Computed values

Calculations on Au migration by the vacancy mechanism in PtAl2 (space group Fm-3m) (on Al's site, paired with a vacancy of Al) with DFT-r2SCAN yield a q_Bader(Au) at the transition state of -0.96 e, a magnetic moment of Au at the transition state of 0 μB, a relaxation volume at the saddle point of -5.9 Å^3, a shortest Au-Al interatomic distance at the saddle point of 2.63 angstrom and a shortest Au-Pt interatomic distance at the saddle point of 2.83 angstrom.